HSE06 gives Cu2Pa4O11 (space group C2/c) a net magnetization of 0.00 Bohr magnetons per atom.
r2SCAN gives Zr5Nb3N8 (space group Im-3m) a net magnetization of 0.00 Bohr magnetons per atom.
r2SCAN+rVV10 gives monoclinic Sb8 Te1 (space group C2/m, No. 12) a net magnetization of 0.00 Bohr magnetons per atom.
r2SCAN+rVV10 predicts that trigonal Pb1 S4 Sn1 Ta2 (space group P3m1, No. 156) has a net magnetization of 0.00 Bohr magnetons per atom.
r2SCAN+rVV10 predicts that tetragonal Ca2 Cs2 F7 K1 (space group I4/mmm, No. 139) has a net magnetization of 0.00 Bohr magnetons per atom.
r2SCAN gives ScZr3C3Sb (space group P63mc) a net magnetization of 0.00 Bohr magnetons per atom.
r2SCAN+U predicts that orthorhombic Al7 Cr8 O48 Sb8 Y1 (space group Cmm2, No. 35) (remark: the magnetic order is undecided) has a net magnetization of 0.22 Bohr magnetons per atom.
r2SCAN gives tetragonal Ag5 Hf12 Os4 Re5 (space group P4/mmm, No. 123) a net magnetization of 0.00 Bohr magnetons per atom.
r2SCAN+rVV10 predicts that monoclinic Cd1 Pb3 S4 (space group C2/m, No. 12) has a net magnetization of 0.00 Bohr magnetons per atom.
r2SCAN gives triclinic O12 Sc4 Zr3 (space group P-1, No. 2) a net magnetization of 0.00 Bohr magnetons per atom.
r2SCAN+U gives KCu3Ni3Sc(P2O7)4 (space group P2) a net magnetization of 0.00 Bohr magnetons per atom.
r2SCAN gives cubic Bi2 O3 (space group Ia-3, No. 206) a net magnetization of 0.00 Bohr magnetons per atom.
HSEsol predicts that monoclinic Al1 Ge1 Mg1 N3 (space group P2_1, No. 4) has a net magnetization of 0.00 Bohr magnetons per atom.
r2SCAN predicts that monoclinic F2 Mg1 O10 Si4 V2 (space group C2/m, No. 12) has a net magnetization of 0.00 Bohr magnetons per atom.
r2SCAN+rVV10 predicts that GdSc23Te12S24 (space group Pmm2) (remark: the magnetic order is undecided) has a net magnetization of 0.12 Bohr magnetons per atom.
r2SCAN gives orthorhombic Fe1 Ge2 Mg1 (space group Pbam, No. 55) a net magnetization of 0.00 Bohr magnetons per atom.
r2SCAN+rVV10 predicts that Nb5Ge3C (space group P63/mcm) has a net magnetization of 0.00 Bohr magnetons per atom.
r2SCAN predicts that orthorhombic La1 Ni4 Ru1 (space group Cmmm, No. 65) has a net magnetization of 0.53 Bohr magnetons per atom.
HSE06 predicts that rhombohedral C3 La2 N6 (space group R-3c, No. 167) has a net magnetization of 0.00 Bohr magnetons per atom.
HSE06 predicts that tetragonal K1 Mo6 O12 (space group I4/m, No. 87) (remark: the magnetic order is undecided) has a net magnetization of 0.05 Bohr magnetons per atom.
r2SCAN+U predicts that AuTaV2O8 (space group C2/m) has a net magnetization of 0.00 Bohr magnetons per atom.
r2SCAN+rVV10 predicts that rhombohedral Cl2 Cs1 F3 Si1 (space group R3, No. 146) has a net magnetization of 0.00 Bohr magnetons per atom.
r2SCAN gives hexagonal Er6 Pd2 Ru1 (space group P-62m, No. 189) (remark: 4f moments left out) a net magnetization of 0.00 Bohr magnetons per atom.
r2SCAN predicts that tetragonal As2 Ni4 U1 (space group P4_2/mnm, No. 136) has a net magnetization of 0.00 Bohr magnetons per atom.
r2SCAN+U gives orthorhombic In11 Mn1 O48 W12 (space group Cmmm, No. 65) (remark: the magnetic order is undecided) a net magnetization of 0.22 Bohr magnetons per atom.
r2SCAN+rVV10 predicts that orthorhombic Cd1 O6 Sb2 (space group Pnma, No. 62) has a net magnetization of 0.00 Bohr magnetons per atom.
r2SCAN predicts that rhombohedral Al2 As3 Ga1 Ge1 Si1 (space group R3m, No. 160) has a net magnetization of 0.00 Bohr magnetons per atom.
HSE06 gives monoclinic Ag2 Bi1 Br2 F3 (space group C2/m, No. 12) a net magnetization of 0.00 Bohr magnetons per atom.
r2SCAN+rVV10 gives rhombohedral Al1 Be1 H1 O3 (space group R3m, No. 160) a net magnetization of 0.00 Bohr magnetons per atom.
r2SCAN+rVV10 predicts that Mg2SnGeN4 (space group Pmn21) has a net magnetization of 0.00 Bohr magnetons per atom.
r2SCAN+rVV10 gives rhombohedral Ag1 I12 Na1 Sc6 (space group R-3, No. 148) a net magnetization of 0.00 Bohr magnetons per atom.
r2SCAN gives cubic Ga1 Ge1 Ru2 (space group Fm-3m, No. 225) a net magnetization of 0.00 Bohr magnetons per atom.